- CH3CH(CH3)OH on Ru(0001) with 4.9 preadsorbed C2H5 per nm², simulation cell of 1.02 nm² in the surface plane: rev-vdW-DF2 (remark: this method missed its lab check on clean surfaces; the layer has a lower arrangement that the search missed; the search may have missed a lower arrangement of the layer) adsorption energy ΔE_ads (exothermic negative) -0.59 eV, change in adsorption energy relative to the clean surface (positive = weaker binding) 0.32 eV
- P21/c monoclinic phase of Hf0.5Zr0.5O2 with Al dopants at 12.5% of cation sites and charge-neutralizing O vacancies at 3.12% of sites, epitaxially strained to the (001) plane of the polar phase at 0% biaxial strain, in its own lowest-energy orientation, single Hf14Zr14Al4O62 SQS: r2SCAN+rVV10 (remark: not checked against measurements; a more distorted form of the stress-free polar phase is lower) energy relative to the polar o-phase (Pca2_1) film -52.2 meV per formula unit
- TiSi2 (Cmcm, #63), interstitial Mn atom: optB86b-vdW on r2SCAN geometries (remark: not checked against measurements) solution energy of Mn relative to bulk Mn 0.63 eV
- interstitial hydrogen in amorphous indium–gallium–tin–zinc oxide, In:Ga:Sn:Zn = 2:1:1:2, structure 4, 145 atoms per cell, EF = EC, μ = ½E(H2): HSE06 (remark: a learned potential made the glass; not checked against measurements) formation energy of the energetically most favourable site, charge +1 -1.32 eV, formation energy at the energetically preferred site for net charge -1, taking only the hydride form for the -1 state 0.96 eV, ΔEf of OH adjacent to two trapped electrons at its lowest-energy site (q = -1) 0.32 eV
- Cl substituting for Co at the coincidence interface of B20 CoSi(001) with Ru(0001), one solute atom per 0.96 nm², matched at 5:15 surface cells, rotated by 11.6°, Ru strained by 2.5% and -1.4%: RPBE (remark: the same calculation in r2SCAN missed its lab check; an idealized interface, with no sites tried inside the Ru; the interface was relaxed in a higher electronic state; the host has moments that may be an artifact; the conductor would break within itself first) Rice-Wang change in work of separation per solute atom, solute on the CoSi fracture surface (negative if embrittling) -4.61 eV
- Pt2Si (I4/mmm, #139), off-center N on the Si site: PBEsol (remark: not checked against measurements; only metastable, as the same atoms are lower as a pair) formation energy above that of the most favorable N site, at the Pt-rich extreme where the formation energy of a native defect falls to zero 0.33 eV
- O-doped 2H-MoSe2 (P63/mmc, 6.25% of Se sites substituted, 2.0×10²¹ cm⁻³), bulk layered material, ordered neutral dopants, lattice constants fixed at pristine r2SCAN+rVV10 values, SOC neglected: HSE06 on r2SCAN+rVV10 geometries (remark: not checked against measurements) number of mobile carriers per dopant in the bands of the host 0.00, calculated forbidden energy gap of the dopant-free host 1.387 eV
- Sb at the Σ5 (310)[001] symmetric tilt grain boundary in bcc Mo, one solute atom per 0.78 nm²: PBEsol (remark: the same calculation in r2SCAN missed its lab check) solute segregation energy to the lowest-energy site from a substitutional site in bulk Mo (negative if bound) -0.82 eV
- bare Cu2O(111), C atom (in C2H5; bonded to 2 H and C, and to O of the surface) of reacted AlEt3 (split into C4H10Al (on Cu and O) and C2H5O (with O from the slab, with no bond to the surface)), coverage 0.81 per nm²: r2SCAN on r2SCAN+rVV10 geometries (remark: another termination may be more stable; the surface is metastable, as it has a lower form; other products may be lower; less sure, as electrons probably drifted into a level that the hole pulls down) QTAIM charge of C in the presence of the core hole, including the hole's charge -0.59 e, gain in QTAIM electron population of the adsorbate due to the core hole (exaggerates the charge transfer) 0.61
- WC (P-6m2, #187), freestanding (0001) thin film (t = 0.71 nm), 5 atomic planes, W termination on each side, ordered H adsorption on the top surface at 6.8 atoms nm⁻², [1-100] transport at 300 K: r2SCAN (remark: not checked against measurements) ballistic conductance per unit width 5.91 G₀/nm, Sharvin conductance per unit area 0.645 ×10¹⁵ S/m², ballistic conductance per unit area relative to bulk 2.44, electrical conductivity normalized to the bulk value for the same constant relaxation time 1.87, fraction of the adsorbate-free film's ballistic conductance along the same lattice direction 1.26
- amorphous In-Ga-Zn oxide (In:Ga:Zn = 3:2:1), Ga atom (bonded to 4 O; 2.65 Å from the defect) at an O vacancy (charge +2; the missing O was bonded to 1 In, 2 Ga and 1 Zn; nearest metals In at 2.3 Å, Zn at 2.4 Å, Ga at 2.6 Å, Ga at 2.7 Å and Ga at 3.1 Å): HSE06 on r2SCAN geometries (remark: such values missed their lab check; a learned potential made the glass) quadrupole interaction constant C_Q of the ⁷¹Ga nucleus -22.4 MHz
- rutile SnO2 (P4_2/mnm, #136), Co replacing Sn, charge +1, spin 1, about C2v symmetry, nucleus: Co with 6 O at 1.81 to 1.99 Å, part of the defect and with the most spin: PBEsol on HSE06 geometries (remark: not checked against measurements; the ground state is unsure; another electronic state than HSE06's; not a gapped ground state in this method) cobalt-59 electric quadrupole coupling constant eQV_zz/h -56.4 MHz